Calculated properties

formula, space group, functional, result
Mg3Au2Zn4, C2/m, r2SCAN meta-GGA, interband ε2 (3 eV) 9.4; interband ε2 (5 eV) 2.6
LaRu2Al3, Cmcm, r2SCAN meta-GGA, interband ε2 (0.5 eV) 78; interband ε2 (0.75 eV) 57; interband ε2 (1 eV) 38; interband ε2 (1.25 eV) 28; interband ε2 (1.5 eV) 23; interband ε2 (2 eV) 13
NdZnSn, P63/mmc, r2SCAN meta-GGA, interband ε2 (0.5 eV) 2.7; interband ε2 (0.75 eV) 11; interband ε2 (1 eV) 25; interband ε2 (1.25 eV) 30; interband ε2 (1.5 eV) 31; interband ε2 (2 eV) 19
YZn17Al, R3m, r2SCAN meta-GGA, interband ε2 (3 eV) 16; interband ε2 (5 eV) 3.6
KIrP, P4/nmm, r²SCAN+rVV10, interband ε2 (0.5 eV) 3.1; interband ε2 (0.75 eV) 10; interband ε2 (1 eV) 13; interband ε2 (1.25 eV) 8.1; interband ε2 (1.5 eV) 8.0; interband ε2 (2 eV) 4.2
Ir2CrGe, I4/mmm, r2SCAN meta-GGA, interband ε2 (0.5 eV) 27; interband ε2 (0.75 eV) 25; interband ε2 (1 eV) 21; interband ε2 (1.25 eV) 23; interband ε2 (1.5 eV) 28; interband ε2 (2 eV) 34
CaCo2Ga5, Immm, r2SCAN meta-GGA, interband ε2 (0.5 eV) 70; interband ε2 (0.75 eV) 46; interband ε2 (1 eV) 32; interband ε2 (1.25 eV) 26; interband ε2 (1.5 eV) 20; interband ε2 (2 eV) 15
CaMg5, F-43m, r2SCAN meta-GGA, interband ε2 (0.5 eV) 152; interband ε2 (0.75 eV) 78; interband ε2 (1 eV) 64; interband ε2 (1.25 eV) 39; interband ε2 (1.5 eV) 22; interband ε2 (2 eV) 7.9
Th6RuTe2, P-62m, r²SCAN+rVV10, interband ε2 (3 eV) 12; interband ε2 (5 eV) 9.3
Ca2Cu4SnAs3, P-4m2, r2SCAN meta-GGA, interband ε2 (0.5 eV) 30; interband ε2 (0.75 eV) 29; interband ε2 (1 eV) 17; interband ε2 (1.25 eV) 13; interband ε2 (1.5 eV) 8.9; interband ε2 (2 eV) 8.1
Y3Pd3In2Sn, Amm2, r2SCAN meta-GGA, interband ε2 (3 eV) 14; interband ε2 (5 eV) 6.7
YRhBC, P4/nmm, r2SCAN meta-GGA, interband ε2 (0.5 eV) 26; interband ε2 (0.75 eV) 24; interband ε2 (1 eV) 23; interband ε2 (1.25 eV) 21; interband ε2 (1.5 eV) 17; interband ε2 (2 eV) 12
Pd12SiBi3, P4/mmm, r2SCAN meta-GGA, interband ε2 (0.5 eV) 45; interband ε2 (0.75 eV) 27; interband ε2 (1 eV) 26; interband ε2 (1.25 eV) 32; interband ε2 (1.5 eV) 37; interband ε2 (2 eV) 35
Lu2Rh3Cd, P-3m1, r2SCAN meta-GGA, interband ε2 (3 eV) 9.8; interband ε2 (5 eV) 9.0
CaCu5In, R-3m, r2SCAN meta-GGA, interband ε2 (3 eV) 9.3; interband ε2 (5 eV) 4.4
BaPd2AgIn4, R-3m, r2SCAN meta-GGA, interband ε2 (3 eV) 11; interband ε2 (5 eV) 5.0
Ca2Zn3Bi4, Cmce, r²SCAN+rVV10, interband ε2 (0.5 eV) 37; interband ε2 (0.75 eV) 28; interband ε2 (1 eV) 18; interband ε2 (1.25 eV) 16; interband ε2 (1.5 eV) 21; interband ε2 (2 eV) 33
La2BC2, I4/mmm, r2SCAN meta-GGA, interband ε2 (3 eV) 4.5; interband ε2 (5 eV) 8.7
Zr3TlIn2, P4/mmm, r2SCAN meta-GGA, interband ε2 (3 eV) 17; interband ε2 (5 eV) 12
LaY2Al, P4/mmm, r2SCAN meta-GGA, interband ε2 (0.5 eV) 37; interband ε2 (0.75 eV) 33; interband ε2 (1 eV) 33; interband ε2 (1.25 eV) 32; interband ε2 (1.5 eV) 30; interband ε2 (2 eV) 20
ErRhIn, P-62m, r2SCAN meta-GGA, interband ε2 (0.5 eV) 101; interband ε2 (0.75 eV) 70; interband ε2 (1 eV) 36; interband ε2 (1.25 eV) 28; interband ε2 (1.5 eV) 18; interband ε2 (2 eV) 13
Ir4SiP, P4/mmm, r2SCAN meta-GGA, interband ε2 (0.5 eV) 36; interband ε2 (0.75 eV) 35; interband ε2 (1 eV) 14; interband ε2 (1.25 eV) 7.4; interband ε2 (1.5 eV) 4.4; interband ε2 (2 eV) 3.8
Ag3Au3Sn2, C2/m, r2SCAN meta-GGA, interband ε2 (0.5 eV) 92; interband ε2 (0.75 eV) 56; interband ε2 (1 eV) 37; interband ε2 (1.25 eV) 33; interband ε2 (1.5 eV) 26; interband ε2 (2 eV) 19
PtSc6S4, Cmcm, r2SCAN meta-GGA, interband ε2 (0.5 eV) 65; interband ε2 (0.75 eV) 39; interband ε2 (1 eV) 32; interband ε2 (1.25 eV) 27; interband ε2 (1.5 eV) 17; interband ε2 (2 eV) 9.7